DFT results

When an isolated slab with 6 metal-atom layers built from bulk ferroelectric Pca21 HfO2 in the (100) orientation (top and bottom surfaces each with 2 adsorbed NH3 per 25 Å² cell, polar direction c) is calculated with one-shot HSE06 on r²SCAN+rVV10 orbitals and geometries (remark: not checked against measurements; the lowest empty level may be a vacuum state; it may have no barrier to the lower form; sensitive to the arrangement of H; only metastable; the k-mesh can miss a band edge), the χ (mean of both faces) is 0.60 eV and the calculated VBM–CBM gap (counting any surface states) is 4.54 eV.
When a free-standing (110) film of 8 cation layers cut from monoclinic (P21/c) Hf0.5Zr0.5O2 (Hf and Zr in alternate planes, with 1 NH3 taken up on each face per 38 Å² cell) is calculated with r²SCAN+rVV10 (remark: not checked against measurements; the lowest empty level may be a vacuum state; sensitive to the arrangement of H; the k-mesh can miss a band edge), the EA (higher-vacuum-level surface) is 0.74 eV, the electron affinity relative to the lower of the film's two vacuum levels is 0.57 eV and the calculated VBM–CBM gap (counting any surface states) is 4.08 eV.
When an isolated slab with 8 metal-atom layers built from bulk ferroelectric Pca21 ZrO2 in the (101) orientation (bulk polarization along c, 1×2 supercell, F⁻ bound to the positive termination and F in place of O on the negative one, 3 of each per 74 Å² cell) is calculated with r²SCAN+rVV10 (remark: not checked against measurements; the k-mesh can miss a band edge), the electron affinity from the bulk CBM at the negative polar surface is 2.95 eV.